Calculated properties

SH/H-terminated Ge(100)-(2×1) (one of each per dimer, all SH on the same side of the dimer row), band of the Ge-S stretch of S bonded to Ge and Mo (one mode per cell) at the reacting site after the step S-H* + MoO2Cl2 → S-MoO2Cl* + HCl, in-plane cell area of 1.3 nm² / rev-vdW-DF2 (remark: the product may have lower forms) / harmonic vibrational frequency: 306 1/cm
diamond (C), magnesium at a substitutional site next to a native carbon interstitial (Mg_C–Cᵢ), charge -1, C1 but nearly Cs symmetry, local vibrational mode: the 2nd highest of 2 found about its light atoms, mostly of atoms other than the defect's C / r2SCAN / harmonic frequency: 1615 1/cm / harmonic wavenumber with ¹³C in place of ¹²C at one nearby C: 1585 1/cm